PET-OMat-S (machine-learned potential) predicts that MgZn3STe3 (space group Amm2) has a G_VRH of 17.90 GPa, a VRH-averaged elastic modulus E of 47.03 GPa, a Hill-averaged Poisson ratio of 0.314, a vL (polycrystal) of 3.765 km s⁻¹, an aggregate shear-wave velocity VS of 1.962 km s⁻¹ and an elastic-constant Debye temperature TD of 214.3 K.
PBEsol predicts that Ni8AgAu (space group P2/m) has a magnetic moment per atom of 0.5 μB/atom.
RS-DDH+SOC predicts that C6H12Te2 (space group P-1) has a calculated lowest direct bandgap of 2.991 eV.
LDA gives Ba3OsSb2O6 (space group P-3m1) (remark: doubtful: it includes the strain energy of another functional's geometry) an E_f of -1.9 eV atom⁻¹.